Calculated properties

| Crystal | Case | Functional | Remark | ⁶⁷Zn quadrupolar coupling constant C_Q [MHz] | Quadrupole asymmetry parameter η |
|---|---|---|---|---|---|
| low-density amorphous InGaZnO$_4$ (4.75 g/cm³) | Zn atom (bonded to 4 O; to 5 O without the defect; 2.53 Å from the defect) at interstitial H (charge -1; as a hydroxyl; nearest metals In at 2.5 Å, Zn at 2.5 Å, In at 2.8 Å, Ga at 2.9 Å and In at 3.0 Å) | r2SCAN | such values missed their lab check; a learned potential made the glass; metals trap two of the electrons, and in HSE06 such forms are almost never as stable as charge +1 | -21.0 | 0.69 |